Simulation summary

Within GGA-PBEsol, monoclinic PtAu₅Zn₂ in Pm (close pair) (remark: doubtful) is found to have an interaction energy of the pair (negative for attraction) of -0.139 eV.
Na2MnSnSe4 in I-4 was studied in LDA, where its largest spin moment on one atom equals 4.284 μB.
Ba3Ca3As4P2 in R32 was studied in HSE06, where its bulk modulus equals 43 GPa.
Within r²SCAN, rhombohedral Mo₃N₂(101̄1) surface in R3̄c (8.3 Å film) is found to have a mean distance to the nearest neighbour of 2.045 Å, a distance between the film's outermost nuclei of 7.359 Å and a shortest distance between two atoms of 1.961 Å.
Within revM11, Sn2GeSi11 in Cm is found to have a calculated widest gap near the Fermi level of 4.679 eV and a calculated gap between filled and empty levels of 4.679 eV.
hexagonal VCu₂(101̄0) surface in P6/mmm (10.7 Å film) was studied in r²SCAN, where its work function equals 5.15 eV.
Within DD-r²SCANH, the point defect Niᵢ× in trigonal TlNiGaF₆ in P312 (27-atom cell) is found to have a calculated widest gap near the Fermi level of 2.652 eV, a calculated gap between filled and empty levels of 2.652 eV, a net spin moment of the cell of 6 μB and a largest spin moment on one atom of 1.850 μB.
The point defect Cuᵢ× in orthorhombic Sr₂Au₃CuGa₄ in C222 (30-atom cell, from the pure elements) was studied in AM05 (remark: doubtful: it includes the strain energy of another functional's geometry), where its defect formation energy equals 0.95 eV.
Within PET-OMat-S (machine-learned potential), the point defect V_Ni× (12-fold site) in tetragonal ZrNi₅As in P4/mmm (28-atom cell, from the pure elements) is found to have a defect formation energy of 1.57 eV.
Within r²SCAN, the point defect Si_In in TlSe-type InGaTe₂ (1 in 8) (remark: doubtful: the cell's symmetry or starting geometry may have kept it from a lower structure) is found to have a mean distance from the doped site to its 10 nearest neighbours of 3.435 Å and a change in volume per atom of -1.890 %.
Within r²SCAN, tetragonal YPt₂GaSi in P4/nmm is found to have a density of states within about 0.2 eV of the Fermi level of 0.469 states/eV per atom.
Within PET-OMat-S (machine-learned potential), tetragonal TaRh₄ in I4/mmm is found to have a volume of 14.8 Å³/atom.